First-principles data

monoclinic W11Mo5 [Pm] / BEEF-vdW / E_form 0.00 eV atom⁻¹
rhombohedral Hf4Ru5In [R-3m], (10-14) slab / r²SCAN / E_vac − EF 3.90 eV
orthorhombic Sr3NiZn2 [Pnma] / r²SCAN (remark: the magnetic order is undecided) / magnetic moment per atom 0.04 μB/atom
alacranite (As8S9), Li interstitial / r2SCAN+rVV10, against HSE06's band edges / donor depth below Ec 0.45 eV / defect acceptor level above the valence band edge 2.08 eV / distance of the deepest charge transition level from the closer band edge 0.45 eV